The reaction O-H* + NiCp2 → O-Ni(C5H5)* + CpH (NiCp2 = bis(cyclopentadienyl)nickel) at a full inhibitor layer of (dimethylamino)trimethylsilane (bound by SiMe3(NMe2) + H* → SiC3H9* + C2H7N; 0.7 per nm²) on methylated a-SiO2 (SiOCH model) with 2.8 Si-CH3 and 1.4 OH per nm² (1.45 nm² supercell, gas pressure 10 Pa) was studied in transition-state theory on r²SCAN+rVV10 (remark: not checked against measurements; one patch of a glass that a learned potential made; the slab may have a lower form; with estimated vibrations), where its log10 of the first-order rate constant for desorption of the gaseous product in s⁻¹ at 250 °C equals 11.2 and its log10 of the reaction probability per impingement at T = 250 °C equals -13.8.